Computed values

PBEsol gives YInAlN3 [P4mm] a lattice constant a of 3.296 Å, a lattice constant c of 13.33 Å, a density of 6.253 g/cm³, a mean distance to the nearest neighbour of 2.139 Å, a shortest distance from N to its first shell of neighbours of 2.035 Å and a longest distance from N to its first shell of neighbours of 2.599 Å.
PBE predicts that In3PAsSb [P3m1] has a lattice constant a of 4.426 Å, a lattice constant c of 10.88 Å, a density of 5.149 g/cm³ and a mean distance to the nearest neighbour of 2.662 Å.
PBE gives tetragonal SrZrO3 [I4/mcm] a lattice constant a of 5.804 Å, a lattice constant c of 8.383 Å, a density of 5.335 g/cm³ and a mean distance to the nearest neighbour of 2.206 Å. In the lab, it shows a = 5.85, c = 8.295 Å (tetragonal, high-temperature form, above 900 C) and a density of 5.3 g/cm³ (tetragonal perovskite, 1173 K, theoretical density).
PBEsol gives SnSb2O6 [R3] (R3 order with 80% unlike pairs) a lattice constant a of 5.642 Å, a lattice constant c of 14.73 Å, a density of 5.622 g/cm³ and a mean distance to the nearest neighbour of 2.039 Å.